First-principles data

With rVV10, we obtain for FeTa2S6 (C2/m) a lowest q = 0 optical phonon frequency ν_opt (minus sign if imaginary) of -47.89 cm⁻¹.
Calculations on a trigonal indium(I) selenide(10-11) slab (#164) (8.9 Å thick) with DFT-PBEsol yield an electronic density of states near the Fermi level (within about 0.2 eV) of 0.341 states/eV per atom.
With r2SCAN+rVV10, we obtain for CuNiO2 (I4122) a ΔE_f of -0.92 eV atom⁻¹.
With DFT (r2SCAN), we obtain for neutral Pt on the Fe site (next to 4 Co and 10 Fe) in tetragonal Co2 Fe9 Pt1 (#123) (24-atom supercell) an electronic density of states near the Fermi level (within about 0.4 eV) of 0.478 states/eV per atom, an electron spin polarization in an energy window around E_F of -46.51 %, a total magnetization of the cell of 57.14 μ_B and a largest on-site spin moment of 3.047 μ_B.